Computed values

We ran LAK on r²SCAN geometries on a Zn atom (bonded to 4 O; 3.82 Å from the defect) at an O vacancy holding two H (charge +2; as one H on metal and a hydroxyl; the missing O was bonded to 3 In and 1 Ga; nearest metals Ga at 1.8 Å, In at 2.2 Å, In at 2.5 Å, In at 2.8 Å and In at 3.6 Å) in amorphous mixed oxide of indium, gallium and zinc in the atomic proportions 10:1:1 (remark: such values missed their lab check; a learned potential made the glass; includes a lasting rearrangement of the glass) and found that its C_Q (e²qQ/h) of ⁶⁷Zn is 27.2 MHz.
We ran HSE06 on r²SCAN geometries on an O atom (bonded to 1 In, 2 Ga and 1 Zn at 1.89 to 2.31 Å) in amorphous In-Ga-Zn oxide (In:Ga:Zn = 1:1:4) (defect-free, quenched sample 5) (remark: such values missed their lab check; a learned potential made the glass; the sign means little, as η is near 1) and found that its ¹⁷O C_Q is 1.66 MHz.
We ran DFT-HSE06 on Co on Al's site in rhombohedral LaAlO3 in R-3c and found that its nearest-neighbour Co–O distance, charge state -1 is 2.02 Å, its displacement of Co from the lattice site in charge state -1 is 0.00 Å, its nearest-neighbour Co–O distance, charge state -2 is 2.07 Å and its displacement of Co from the lattice site in charge state -2 is 0.00 Å.
We ran r²SCAN+rVV10 on a Cl atom (in AlCl2; bonded to Al, and to Zr of the surface; accepting an H bond from O) of the adsorbed product of the step O-H* + AlCl3 → O-AlCl2* + HCl on hydroxyl-covered monoclinic ZrO₂(001) with a bridging OH density of 7.5 × 10¹⁴ cm⁻² (coverage 0.93 × 10¹⁴ cm⁻²) (remark: the product may have lower forms) and found that its r(Cl-Al) is 2.31 Å, its distance from adsorbate Cl to the bonded surface Zr atom is 2.73 Å, its H···A distance as acceptor A in O–H···A is 2.42 Å and its height h above the top non-H atom of the adsorbate-free slab is 1.2 Å.
We ran HSE06 + one-dimensional multiphonon theory on Li on Zn's site next to interstitial F in InGaZnO4 in P2/m (with its cations ordered, net spin 3 μB at charge +1 and 2 μB at charge 0, in a metastable form at charge 0) (remark: the same atoms are lower as another defect; from an extrapolated curve; other routes probably dominate; such values missed their lab check badly, and real capture can be far faster) and found that its electron capture cross section by direct multiphonon emission at 300 K for the defect in charge state +1 is 1.1e-19 cm², its electron capture cross section by direct multiphonon emission at 150 K for the defect in charge state +1 is 6e-21 cm², its electron capture cross section by direct multiphonon emission at 450 K for the defect in charge state +1 is 8e-19 cm², its nonradiative electron capture coefficient at 300 K, direct multiphonon emission, for a center initially in charge state +1 is 2.6e-12 cm³/s and its Eσ for electron capture near 300 K, initial charge state q = +1 is 0.13 eV.
When the aqueous cleavage of the Si-C bond of Si(OH)2-CH2 in the ring Si(OH)2CH2(SiH2CH2) (a cluster model of SiC or SiCO) by HF (+3 explicit H2O, [etchant] = 1 mol/L, alternative to the lowest-barrier path, dissociative) is calculated with PBE0-D3(BJ)/SMD//B3LYP-D4 (remark: this method missed its lab check; rough, as a constrained structure stands in for a saddle), the activation free energy at 25 °C (largest rise from the reactants or any earlier minimum) is 109.5 kJ/mol.
We ran DFT-HSE06 on Ag on Hf's site in monoclinic HfO2 in P21/c (charge -2, spin 1/2, about C1 symmetry, nucleus: O with 4 Hf at 2.10 to 2.27 Å, 4.47 Å from the atom with the most spin) and found that its integrated p spin density inside the atomic PAW sphere is 0.010 electrons.
When Pt_Cd in cubic cadmium sulfide in F4̄3m, no. 216 is calculated with r²SCAN with HSE06 band edges, the highest stable charge state is 1 e and the lowest charge state that is stable is -1 e.
When the 60 In atoms in amorphous In-Zn-O with In:Zn = 5:1 (quenched structure 5, no defects) is calculated with DFT-r2SCAN (remark: such values missed their lab check, which had only other elements; a learned potential made the glass), the mean absolute ¹¹⁵In NQCC (C_Q) over all In nuclei is 203 MHz, the ⟨abs(C_Q)⟩ of ¹¹⁵In over the 26 sites with 5 In–O bonds each is 214 MHz and the ⟨abs(C_Q)⟩ of ¹¹⁵In over the 32 sites with 6 In–O bonds each is 187 MHz.
We ran HSE06 on r²SCAN geometries on the recoil ejection of ZnF from the surface of originally bare wurtzite ZnO(101̄0) on which O has been replaced by 2 F at 4.5 per nm² (kick away from the surface along its normal, on ZnF as a whole incl. bridging ligands, 1 Zn-O, 4 Zn-F and 1 F-Zn anchoring bonds, Zn 0.88 Å below the topmost atom, 1.34 nm² cell, 0 K) (remark: not checked against measurements) and found that its neutral ZnF removal energy at frozen geometry is 8.70 eV.
When a nearest-neighbor C_Si–V_N pair in beta-silicon nitride (N site in a shell of 3 Si, mean radius 1.73 Å, charge states +2 and +1 with net moments of 1 μB and 0 μB respectively) is calculated with DD-r²SCAN (remark: one charge is never the lowest (negative U); such values missed their lab check), the vertical emission energy for radiative electron capture at charge state +2 is 4.12 eV and the vertical hole photoionization energy of the defect in charge state +2 is 2.83 eV.
When Ru_Ti in rutile (titanium dioxide) (total magnetic moment 1 μB for q = +3 and 2 μB for q = +2) is calculated with HSE06 + one-dimensional multiphonon theory (remark: depends on the cell's size; the host also self-traps holes; from an extrapolated curve; such values missed their lab check badly, and real capture can be far faster), the σp(T = 300 K) for direct multiphonon capture of a hole at a defect of charge +2 is 1.1e-16 cm², the σp(T = 150 K) for direct multiphonon capture of a hole at a defect of charge +2 is 1.1e-16 cm², the σp(T = 450 K) for direct multiphonon capture of a hole at a defect of charge +2 is 1e-16 cm², the hole capture coefficient Cp at 300 K by direct multiphonon capture, initial charge state +2 is 7.7e-10 cm³/s and the activation energy of the hole capture cross section near 300 K for charge state +2 is 0.00 eV.
When Ir_Ge in argutite (germanium dioxide) (charge 0, spin 1/2, about D2h symmetry, nucleus: Ir with 6 O at 1.94 to 1.97 Å, part of the defect and with the most spin) is calculated with DFT-HSE06 (remark: transition-metal guests' couplings missed their lab check; much of the isotropic part may be the PAW potential's error; the PAW potential made test molecules' isotropic parts too large; the orbital term is left out, and may be large; the isotropic part lacks core polarization; in a test radical the isotropic part was over 25% off the all-electron value), the ¹⁹³Ir A-tensor principal component of least magnitude is -51.7 MHz, the intermediate-magnitude principal value of the ¹⁹³Ir hyperfine tensor is -53.6 MHz and the principal value of A(¹⁹³Ir) with the largest magnitude is -120 MHz.
When an O atom (bonded to 1 Ga and 2 Zn; 2.19 Å from the defect) at interstitial H (charge -1; as a hydroxyl; nearest metals Zn at 2.4 Å, Zn at 2.4 Å, Zn at 2.6 Å, Zn at 2.7 Å and Zn at 3.2 Å) in amorphous Ga-Zn-O with Ga:Zn = 1:1 is calculated with DFT-r2SCAN (remark: such values missed their lab check; a learned potential made the glass; metals trap two of the electrons; includes a lasting rearrangement of the glass), the ¹⁷O C_Q is 4.63 MHz and the ηQ is 0.33.
We ran RPBE//rev-vdW-DF2 on the reaction NiCp(NO)* → Ni(cyclo[CCHCHCHCH])(NO)* + H* on Al/Ni-terminated NiAl(110) precovered with 22.4 Ni per nm² (0.94 nm² cell) (remark: the surface itself rearranges; the layer rearranges into a higher form than its reference, and a lower one may exist; an adsorbed state may be short-lived) and found that its transition-state energy relative to the adsorbed reactant is 0.69 eV.
When the adsorbed product of the step O-H* + TiCl4 → O-TiCl3* + HCl on hydroxylated bixbyite Y2O3(111), with 3.1 bridging OH per nm² (coverage 0.52 per nm²) is calculated with r²SCAN on r²SCAN+rVV10 geometries (remark: the product may have lower forms), the vacuum-level shift upon adsorption (vs. the adsorbate-free surface) is 1.26 eV.
When Re_C in 4H-silicon carbide (4H phase, k site of the C sublattice, net charge +3, with off-center relaxation of Re) is calculated with PBEsol (partly with r²SCAN force constants) + T-matrix (remark: not checked against measurements; the defect's scattering is probably a little low; a charged defect's resonance can depend on the cell's size; from a small supercell, whose images affect the defect strongly), the frequency of the lowest phonon-scattering resonance, sharp or broad, determined from scattering phase shifts is 2.9 THz.
We ran HSE06+rVV10 on r²SCAN+rVV10 geometries on single Sr atom on suspended single-layer 1T-PtS₂ with one V_S in the top face (adsorbed state reached from the upper face, periodic substrate layer of 47 atoms) and found that its highest occupied molecular orbital (HOMO) energy with respect to the vacuum on the atom's side of the sheet is -5.26 eV and its LUMO energy relative to the vacuum level on the atom's side is -4.02 eV.
When the reaction CH3CH(CH3)NCHCH* → CH3CH(CH2)NCHCH* + H* on Ni/Si-terminated NiSi(010) (axes b < a < c) is calculated with rev-vdW-DF2 (remark: not checked against measurements), the ΔEr (each adsorbed species calculated separately) is -0.49 eV.
We ran CCSD(T)//ωB97X-D3(BJ) on the gas-phase dissociative ionization e⁻ + LaH(iPr)2 → LaH(iPr) + iPr⁺ + 2 e⁻ (remark: not checked against measurements) and found that its 0 K thermochemical threshold energy is 9.94 eV.
When an O atom (bonded to 3 In and 1 Ga; 2.80 Å from the defect) at an O vacancy (charge +2; the missing O was bonded to 2 In and 2 Ga; nearest metals In at 2.0 Å, Ga at 2.3 Å, Ga at 2.4 Å, In at 2.5 Å and In at 3.5 Å) in amorphous In-Ga-O with In:Ga = 1:2 is calculated with DFT-r2SCAN (remark: such values missed their lab check; a learned potential made the glass), the ¹⁷O C_Q is 2.29 MHz and the ηQ is 0.50.
We ran r²SCAN molecular dynamics on one impact of a neutral 50 eV Ar atom on clean Ru(0001) (normal impact on a slab at 0 K, aimed 0.1 Å off center in the widest gap between top atoms, with top Ru atoms 1.46 and 1.58 Å off the incident axis, signed depth from the topmost host atom, negative outward) (remark: one trajectory, not a mean) and found that its distance of the incident particle from the nearest target atom 0.8 fs into the simulation is 4.14 Å, its distance of the incident particle from the nearest target atom 5 fs into the simulation is 3.54 Å, its distance of the incident particle from the nearest target atom 9.2 fs into the simulation is 2.96 Å, its distance of the incident particle from the nearest target atom 13.4 fs into the simulation is 2.42 Å, its distance of the incident particle from the nearest target atom 17.8 fs into the simulation is 1.95 Å and its distance of the incident particle from the nearest target atom 22.6 fs into the simulation is 1.64 Å.
When the band of the rock of SiH2 bonded to C and Ge (mixed with the rock of CH3 bonded to Si; one mode per cell) at the reacting site after the step SiH3CH3(g) → SiH2CH3* + H* (at neighbouring atoms of two dimers in one row (bare Si and bare Ge)) on bare silicon (001) surface with a 2×1 reconstruction (cell covering 2.4 square nanometres) is calculated with r²SCAN+rVV10 (remark: not checked against measurements; the product may have lower forms), the out-of-plane IR intensity per cell is 0.0 km/mol.
When HCOOH* on Mo(321) at an acac precoverage of 1.8 nm⁻² (1.67 nm² cell, acac: acetylacetonate) is calculated with r²SCAN+rVV10//rev-vdW-DF2 (remark: the same calculation in rev-vdW-DF2 missed its lab check on clean surfaces; the layer has a lower arrangement that the search missed), the Ead (negative = bound) is -2.07 eV.
When an O vacancy with added 2 H near the interface of SiO2 on the polar faces of 4H-SiC (0.7 Å into the amorphous SiO2 from interface 2, the C face, (000-1), of 4H-SiC against SiO2) is calculated with DFT-r2SCAN (remark: one site in one model; this method missed its lab check), the relaxed C-H bond length, charge 0 is 1.098 Å, the harmonic C–H stretching wavenumber in charge state 0 is 3025 cm⁻¹, the anharmonic ν̃(C–H) stretch, charge state 0 is 2908 cm⁻¹, the harmonic C–²H stretching frequency, charge state 0 is 2221 cm⁻¹ and the C-D stretch frequency including anharmonicity, defect charge 0 is 2158 cm⁻¹.
When interstitial H at the coincidence interface of B20 CoSi(001) with O-terminated α-quartz SiO2(0001) (A = 1.54 nm² per solute, coincidence lattice of 8:7 surface meshes, azimuthal rotation 0°, SiO₂ strained by 2.9% and 1.8%) is calculated with DFT-r2SCAN (remark: not checked against measurements; an idealized interface, with no sites tried inside the SiO2; the partner has distorted; r2SCAN probably overstates its magnetism; the host has moments that may be an artifact; the interface was relaxed in a higher electronic state; the conductor would break within itself first; the fracture surfaces are metastable; the bare oxygen-rich face may have a lower form), the free-surface segregation energy from an interstitial site in bulk CoSi (negative if bound), solute on the CoSi fracture surface is -1.64 eV.
When an O atom (bonded to 1 In, 1 Ga and 1 Zn; 3.72 Å from the defect) at an O vacancy holding one H (charge -1; as H on metal; the missing O was bonded to 2 In and 1 Ga; nearest metals Ga at 2.0 Å, In at 2.4 Å, In at 2.4 Å, Zn at 3.1 Å and Ga at 3.1 Å) in amorphous mixed oxide of indium, gallium and zinc in the atomic proportions 2:1:3 is calculated with DFT-r2SCAN (remark: not checked against measurements; a learned potential made the glass; it may ionize in a larger cell; metals trap two of the electrons, and in HSE06 such forms are almost never as stable as charge +1; includes a lasting rearrangement of the glass; without the cell's charged background, about 0.2 eV higher per unit of positive charge; with the core hole its sign may differ), the O 1s binding energy shift without final-state effects, relative to the O average in the defect-free film is -0.19 eV and the ΔEB(O 1s, initial state) with respect to the same site in the defect-free cell is -0.11 eV.
When the aqueous cleavage of the Si-Ge bond of Si(GeH3)(OH)2-GeH3 (a cluster model of SiGe) by HF (no further explicit waters, etchant at 1 mol/L, direct path with no adduct) is calculated with ωB97M-V/SMD//B3LYP-D4 (remark: this method missed its lab check; ωB97M-V's barriers for Ge and SiGe are far above those from measured etch rates), the gas-phase electronic contribution to ΔG‡ at 25 °C is 122.9 kJ/mol, the implicit-solvent correction to the activation free energy at 25 °C is 3.5 kJ/mol, the vibrational zero-point term in the activation Gibbs energy at T = 25 °C is -1.6 kJ/mol, the thermal enthalpy contribution to the Gibbs free energy of activation at 25 °C is -3.1 kJ/mol and the −TΔS‡ at 25 °C is 34.9 kJ/mol.
When a free-standing (101) slab, 1.19 nm thick, of molybdenum disilicide in I4/mmm, no. 139 (12-atomic-layer slab, both surfaces Si-terminated, unrelaxed spacing of 0.99 Å to the subsurface Mo layer, ordered H adlayer (7.4 atoms/nm²) on the top surface, T = 300 K, transport along [11̄1̄]) is calculated with PBEsol on rescaled r²SCAN geometries (remark: not checked against measurements), the ballistic-limit G/W is 4.54 G₀/nm, the ballistic conductance normalised to cross-sectional area is 0.298 ×10¹⁵ S/m², the (G_bal/A)/(G_bal/A)_bulk is 1.91, the σ/σ_bulk (same constant τ) is 1.03 and the ballistic conductance relative to the clean film along the same crystal direction is 0.718.
When an H at an O vacancy site in amorphous Sn Zn oxide with Sn and Zn in the atomic ratio 1:2 (q = +1, H–Zn = 1.62 and 1.66 Å, nearest O at 2.66 Å from H) is calculated with DFT-r2SCAN (remark: a learned potential made the glass; this method's wavenumbers just missed their lab check), the ω_max of H (harmonic) is 1762 cm⁻¹ and the q_Bader(H) is -0.43 e.
When a reaction intermediate (RuCl₂(CO)₃ + SiCl₂ → Ru(SiCl₃)Cl(CO)₃, insertion, gas phase) (S = 0, new bonds formed and old bonds not yet broken) is calculated with PBE0-D3(BJ)//ωB97X-D3(BJ) (remark: not checked against measurements), the enthalpy at 298 K with respect to the infinitely separated reactants is -241.1 kJ/mol.
We ran DFT-HSE06 on a nearest-neighbor Al_C–Sn_C pair in diamond (carbon) (charge 0, spin 1/2, about Cs symmetry, nucleus: C with 4 C at 1.50 to 1.55 Å, 4.33 Å from the atom with the most spin, mean of 2 alike) and found that its ¹³C hyperfine tensor eigenvalue with the smallest absolute value is 15.5 MHz, its principal ¹³C hyperfine coupling constant of intermediate magnitude is 15.7 MHz, its largest-magnitude principal component of the carbon-13 HFC tensor is 20.7 MHz and its core-polarization correction to the ¹³C Fermi-contact hyperfine coupling is -1.04 MHz.